Simulation summary

1. fcc Co(111): RPBE d-band centre of top-layer Co relative to the Fermi level -1.34 eV